Within r2SCAN, the interchange of one Sc atom and one Y atom in YSc2Ru in P4/mmm (charge: 0) is found to have a formation energy of a close antisite pair of 0.34 eV. Within r2SCAN, Ga and Sr on each other's sites in SrGa2S4 in Cccm (charge: 0) (remark: ends as another defect, in which an exchanged atom lies far from the site that it was given) is found to have a formation energy of a close antisite pair of 4.54 eV. Within r2SCAN, the interchange of one Cu atom and one Sb atom in YCuSb2 in P4/nmm (charge: 0) is found to have a formation energy of a close antisite pair of 3.08 eV. Sc and Y on each other's sites in Y4ScRu5 in P4/mmm (charge: 0) was studied in r2SCAN, where its formation energy of a close antisite pair equals 0.01 eV. Within r2SCAN, the interchange of one Al atom and one B atom in CaAl2O(BO3)2 in R-3c (charge: 0) (remark: ends as another defect, in which an exchanged atom lies far from the site that it was given) is found to have a formation energy of a close antisite pair of 2.32 eV. Within r2SCAN, the interchange of one Mo atom and one Zn atom in α-ZnMoO4 (charge: 0) is found to have a formation energy of a close antisite pair of 3.72 eV. Within r2SCAN, Li and Zr on each other's sites in Li6Zr6HCl18 in P1 (charge: 0) is found to have a formation energy of a close antisite pair of 2.26 eV. Within r2SCAN, Pd and Ta on each other's sites in TaPd in P4/nmm (charge: 0) is found to have a formation energy of a close antisite pair of 1.89 eV.